{"compound": "bare Mo(110) slab", "system": "Cl atom (in Cl4Ta; bonded to Ta, and to 2 Mo of the surface; one of 2 alike) of the adsorbed product of the step TaCl5 → TaCl4* + Cl*, surface coverage 0.89 nm⁻²", "method": "RPBE ΔSCF on r2SCAN+rVV10 geometries", "remark": "not checked against measurements; the product may have lower forms", "ΔE_B(Cl 2p3/2) + Φ(adsorbate-free surface), relative to the average over 5 Cl bonded to Ta in gaseous TaCl5 [eV]": -2.17}
{"compound": "one Pb atom on free-standing monolayer 1T-HfSe2 with one Se vacancy in the upper face", "method": "HSE06+rVV10 on r2SCAN+rVV10 geometries", "remark": "the same calculation in r2SCAN+rVV10 missed its lab check", "binding energy at the most stable site, relative to the free atom (positive = bound) [eV]": 3.07, "energy at the most stable site relative to an adatom on the pristine sheet [eV]": -1.17}